First-principles data

Q: What does r2SCAN+D3(BJ) give for HfZrSe2Te2 [P-3m1] ((0001) biaxial strain, ε = -0.5%)?
A: The atomic volume is 27.7 A^3/atom.

Q: What does GGA-PBEsol give for Ta4NiCo [I422] (uniaxial [001] strain of +0.5%) (remark: without LO-TO splitting)?
A: The highest Γ-point phonon frequency is 333 1/cm.